We ran DFT (r2SCAN) on Cs$_{2}$CdSnO$_{4}$ in I$\bar{4}$, No. 82 and found that its Cs 5p electron count per atom (filled states) is 5.9, its occupied Cs 5p band centre relative to the VBM is -7.03 eV, its Cd 4d electron count per atom (filled states) is 10, its occupied Cd 4d band centre relative to the VBM is -6.16 eV, its Sn 5s electron count per atom (filled states) is 0.6 and its occupied Sn 5s band centre relative to the VBM is -5.22 eV.

We ran r2SCAN+rVV10 on CsInGa$_{2}$I$_{8}$ in R$\bar{3}$, No. 148 and found that its Cs 5p electron count per atom (filled states) is 6.0, its occupied Cs 5p band centre relative to the VBM is -7.89 eV, its In 5s electron count per atom (filled states) is 2.0, its occupied In 5s band centre relative to the VBM is -2.55 eV, its In 5p electron count per atom (filled states) is 1.0 and its Ga 4s electron count per atom (filled states) is 1.1.

When YAg$_{2}$Al$_{2}$ in I4/mmm, No. 139 is calculated with DFT (r2SCAN), the average atomic basin volume of yttrium from Bader analysis is 17.2 Å3, the average atomic basin volume of silver from Bader analysis is 29.3 Å3 and the average atomic basin volume of aluminum from Bader analysis is 12.0 Å3.

When Sr$_{2}$Au$_{4}$Ge$_{3}$Sb in P$\bar{4}$m2, No. 115 is calculated with DFT (r2SCAN), the plasma frequency is 4.34 eV, the √⟨v_F²⟩ is 6.64 ×10⁵ m/s, the product of resistivity and mean free path is 18.5 ×10⁻¹⁶ Ω m², the plasma frequency along the direction where it is lowest is 3.86 eV, the largest principal value of ω$_{p}$ is 4.56 eV and the ρ × λ (best axis) is 16.5 ×10⁻¹⁶ Ω m².

When ScPtGaGe in Cmc2$_{1}$, No. 36 is calculated with DFT (r2SCAN), the DOS at E$_{F}$ with SOC is 0.41 per eV per atom.

When Sc$_{6}$Bi$_{2}$Sb$_{3}$Te in C2/m, No. 12 is calculated with r2SCAN+rVV10, the DOS at E$_{F}$ with SOC is 0.25 per eV per atom.

When NaLuPo$_{2}$ in R$\bar{3}$m, No. 166 is calculated with r2SCAN+rVV10, the electron effective mass is 0.45 m₀.

We ran hybrid DFT (HSE06) on BaMgSe$_{2}$ in Pnma, No. 62 and found that its calculated minimum direct band gap is 2.52 eV and its calculated band-gap energy (incl. SOC) is 2.48 eV.

When Ti4C2ON in R-3m is calculated with DFT (r2SCAN), the plasma frequency is 5.33 eV, the √⟨v_F²⟩ is 5.15 ×10⁵ m/s, the product of resistivity and mean free path is 9.57 ×10⁻¹⁶ Ω m², the plasma frequency along the direction where it is lowest is 4.06 eV, the largest principal value of ω$_{p}$ is 5.86 eV and the ρ × λ (best axis) is 8.13 ×10⁻¹⁶ Ω m².

We ran DFT (r2SCAN) on Y6Ag5Bi in Immm and found that its plasma frequency is 2.60 eV, its √⟨v_F²⟩ is 3.01 ×10⁵ m/s, its product of resistivity and mean free path is 23.7 ×10⁻¹⁶ Ω m², its plasma frequency along the direction where it is lowest is 2.42 eV, its largest principal value of ω$_{p}$ is 2.82 eV and its ρ × λ (best axis) is 21.6 ×10⁻¹⁶ Ω m².

When RbLiMgS2 in I-4m2 is calculated with DFT (r2SCAN), the conduction-band density-of-states effective mass is 0.31 m₀, the N$_{C}$ (300 K) is 4.4e+18 cm⁻³, the energy difference between the first and second conduction bands is 0.86 eV, the effective hole mass is 1.5 m₀, the m$_{h}$* (DOS) is 3.7 m₀ and the N$_{V}$ (300 K) is 1.8e+20 cm⁻³.

When Co$_{6}$Ge$_{2}$C in P4/mmm, No. 123 is calculated with DFT (r2SCAN), the absorptive part of the interband relative permittivity at 0.5 eV is 40, the absorptive part of the interband relative permittivity at 0.75 eV is 32, the absorptive part of the interband relative permittivity at 1 eV is 32, the absorptive part of the interband relative permittivity at 1.25 eV is 30, the absorptive part of the interband relative permittivity at 1.5 eV is 30 and the absorptive part of the interband relative permittivity at 2 eV is 23.

We ran DFT (r2SCAN) on La$_{2}$CuSi$_{3}$ in Imm2, No. 44 and found that its mean atomic volume is 21.3 Å³/atom.

When LaNi$_{3}$Ge$_{2}$ in P6$_{3}$/mmc, No. 194 is calculated with DFT (r2SCAN), the Ge 4s electron count per atom (filled states) is 1.4, the band center ε_4s − E$_{F}$ of occupied Ge states is -9.15 eV, the Ge 4p electron count per atom (filled states) is 3.1 and the band center ε_4p − E$_{F}$ of occupied Ge states is -3.46 eV.

We ran DFT (r2SCAN) on F6RuTl2 in #12 and found that its separation of the two highest valence bands in the VBM spin channel is 0.66 eV.

When CaLa$_{2}$Cu$_{3}$ in P4/mmm, No. 123 is calculated with DFT (r2SCAN), the ⟨q$_{Bader}$⟩(Ca) is 1.30 e, the ⟨q$_{Bader}$⟩(La) is 1.19 e and the ⟨q$_{Bader}$⟩(Cu) is -1.23 e.